Calculated properties

Q: What does r2SCAN + spin-orbit coupling give for holes in LuSBr in Pmmn?
A: The Seebeck coefficient at 900 K (doping 1e+18 per cm³) is 688 μV/K, the Seebeck coefficient at 900 K (doping 1e+19 per cm³) is 490 μV/K, the Seebeck coefficient at 900 K (doping 1e+20 per cm³) is 299 μV/K and the Seebeck coefficient at 900 K (doping 1e+21 per cm³) is 144 μV/K.

Q: What does r2SCAN meta-GGA give for monoclinic BaAu2GeSe2S2 in C2 (remark: signs depend on the cell's orientation)?
A: The second-harmonic coefficient (d14) is 17.6 pm/V, the second-harmonic coefficient (d23) is 17.2 pm/V, the second-harmonic coefficient (d16) is -16.4 pm/V and the second-harmonic coefficient (d22) is -14.5 pm/V.

Task: estimate the r2SCAN+U result for CoB2O4 in C2/c (at 300 K).
Answer: cubic forces at classical thermal displacements percent of harmonic 11, four phonon percent of heat carrying phonons scattering 8 and tunnelling percent of conductivity 3

Q: What does r2SCAN meta-GGA give for orthorhombic Y4ZnTe3 in Cmmm?
A: The highest phonon energy is 23 meV.

Task: estimate the r2SCAN meta-GGA result for orthorhombic silver(III) oxide (Ag2O3) in Fdd2.
Answer: largest longitudinal e 0.32 C/m², largest longitudinal d 3.8 pC/N, largest shear d 8.6 pC/N, size of hydrostatic d 1.2 pC/N, largest longitudinal g 30.7 mV m/N and largest thickness coupling k2 0.7 %

Task: estimate the r2SCAN meta-GGA result for rhombohedral Ba3Cr2S6 in R-3c.
Answer: rms displacement at 298 K (Ba, c) 0.106 Å, rms displacement at 298 K (Ba, perpendicular to c) 0.096 Å, rms displacement at 298 K (Cr, c) 0.082 Å, rms displacement at 298 K (Cr, perpendicular to c) 0.082 Å, rms displacement at 298 K (S, c) 0.090 Å and rms displacement at 298 K (S, perpendicular to c) 0.094 Å

Task: estimate the r2SCAN+U result for Ni2FeRhO6 in R3.
Answer: mean phonon frequency 361 cm-1, Debye temperature of the mean phonon frequency 693 K, widest phonon gap 31 cm-1, zero point energy 67.2 meV/atom and isochoric specific heat at 298 K 0.514 J/(g K)

Task: estimate the HSE06 + spin-orbit coupling result for electrons in monoclinic GaH2P3O10·2H2O in P2/c.
Answer: highest power factor over relaxation time (300 K) 3.0 ×10¹⁰ W/(m K² s), highest power factor over relaxation time (600 K) 8.3 ×10¹⁰ W/(m K² s) and highest power factor over relaxation time (900 K) 15 ×10¹⁰ W/(m K² s)

Q: What does r2SCAN+rVV10 give for monoclinic PdGeSeS2 in C2/m (at 600 K)?
A: The median speed (heat carriers along the worst direction) is 1.0 km/s and the median lifetime (heat carriers along the worst direction) is 18 ps.

Task: estimate the r2SCAN + spin-orbit coupling result for electrons in Hf2TiNi4Sb4 in I-42m (remark: The undoped crystal's own electrons and holes change the coefficient by 10 μV/K or more up to 10¹⁸ per cm³ at 600 K and up to 10¹⁹ at 900 K, and the second set's often at heavier doping and lower temperature too. Those values hang on the gap, and on giving electrons and holes the same relaxation time. HSE06 gives these bands a gap of 0.73 eV).
Answer: highest power factor over relaxation time (with a coefficient of at least 100 microvolt per K, 300 K) 16 ×10¹⁰ W/(m K² s)

Q: What does r2SCAN meta-GGA give for rhombohedral Sn3W(PO4)6 in R3 (remark: signs depend on the cell's orientation)?
A: The Pockels coefficient (r33) is 1.40 pm/V, the Pockels coefficient (r13) is -1.24 pm/V, the Pockels coefficient (r22) is -1.14 pm/V, the Pockels coefficient (r11) is 0.78 pm/V, the Pockels coefficient (r51) is -0.28 pm/V and the Pockels coefficient (r41) is -0.08 pm/V.

Task: estimate the r2SCAN meta-GGA result for CaAu2O4 in I41/a (at 600 K).
Answer: median free path (heat carriers) 31 nm, median speed (heat carriers) 2.5 km/s and median lifetime (heat carriers) 12 ps

Q: What does r2SCAN meta-GGA give for trigonal calcium magnesium nitride (CaMg2N2) in P-3m1 (at 300 K)?
A: The frequency below which heat is carried (50%) is 134 cm-1 and the frequency below which heat is carried (90%) is 324 cm-1.

Q: What does r2SCAN + spin-orbit coupling give for electrons in monoclinic Y4SnTe4 in C2/m (remark: The undoped crystal's own electrons and holes change the coefficient by 10 μV/K or more up to 10²⁰ per cm³ at 300 K, up to 10²⁰ at 600 K and up to 10²⁰ at 900 K, and the second set's often at heavier doping and lower temperature too. Those values hang on the overlap, and on giving electrons and holes the same relaxation time. r2SCAN can close a real gap. HSE06 gives these bands no gap)?
A: The highest power factor over relaxation time (300 K) is 4.5 ×10¹⁰ W/(m K² s), the highest power factor over relaxation time (600 K) is 16 ×10¹⁰ W/(m K² s) and the highest power factor over relaxation time (900 K) is 29 ×10¹⁰ W/(m K² s).

Q: What does r2SCAN+U give for rhombohedral AgV(SO4)2 in R-3?
A: The volume is 11.8 Å³/atom.

Q: What does r2SCAN+rVV10 give for CaBi2Se4 in R-3m (at 300 K)?
A: The lattice thermal conductivity within one 100 nm grain (a) is 2.3 W/(m K), the lattice thermal conductivity within one 100 nm grain (b) is 2.3 W/(m K) and the lattice thermal conductivity within one 100 nm grain (c) is 0.47 W/(m K).

Q: What does r2SCAN meta-GGA give for monoclinic Rb2Zn3O4 in C2/c?
A: The rms displacement at 298 K (Rb, a) is 0.118 Å, the rms displacement at 298 K (Rb, b) is 0.120 Å, the rms displacement at 298 K (Rb, c) is 0.119 Å, the rms displacement at 298 K (Zn, a) is 0.090 Å, the rms displacement at 298 K (Zn, b) is 0.092 Å and the rms displacement at 298 K (Zn, c) is 0.087 Å.

Q: What does r2SCAN+rVV10 give for tetragonal Nb3Te2 in I4/mmm?
A: The volume is 22.6 Å³/atom.

Q: What does r2SCAN+rVV10 give for monoclinic CaNb2F12 in C2 (remark: without LO-TO splitting)?
A: The highest zone-center phonon frequency is 746 cm-1.

Q: What does r2SCAN meta-GGA give for orthorhombic LaMnN2 in Pmmn?
A: The rms displacement along one axis at 0 K (La) is 0.032 Å, the rms displacement along one axis at 0 K (Mn) is 0.039 Å and the rms displacement along one axis at 0 K (N) is 0.058 Å.

Task: estimate the r2SCAN meta-GGA result for beta-boron oxide in Cmc21.
Answer: elastic constant (C44) 186 GPa, elastic constant (C55) 137 GPa and elastic constant (C66) 147 GPa

Q: What does r2SCAN meta-GGA give for triclinic magnesium pyrosulfate (MgS2O7) in P-1?
A: The mean linear thermal expansion (200 K) is 7.1 ppm/K, the mean linear thermal expansion (300 K) is 8.8 ppm/K, the mean linear thermal expansion (400 K) is 9.8 ppm/K, the mean linear thermal expansion (500 K) is 10.4 ppm/K, the mean linear thermal expansion (700 K) is 11.0 ppm/K and the mean linear thermal expansion (1000 K) is 11.5 ppm/K.

Q: What does r2SCAN meta-GGA give for triclinic Sn2B2O5 in P1?
A: The powder d is 2.32 pm/V, the largest d with pump and harmonic polarised alike is 3.75 pm/V and the Miller ratio is 0.065 pm/V.

Q: What does r2SCAN meta-GGA give for orthorhombic Ba2MgAsP in Cmc21?
A: The powder d is 11.4 pm/V, the largest d with pump and harmonic polarised alike is 20.2 pm/V and the Miller ratio is 0.037 pm/V.